Calculated properties

Formula & Symmetry & Theory & HSE06 independent-particle birefringence in the long-wavelength limit & Static refractive index (HSE06, independent-particle approximation) \\
\hline
Cu2S3Si & #36 & HSE06 with independent particles, at long wavelengths & 0.079 & 2.53 \\
Al4O9V2 & #165 & HSE06 with independent particles, at long wavelengths & 0.033 & 1.87 \\
GdNO4 & #39 & HSE06 with independent particles, at long wavelengths & 0.094 & 1.70 \\
MnNa2O3 & #12 & HSE06 with independent particles, at long wavelengths & 0.173 & 2.06 \\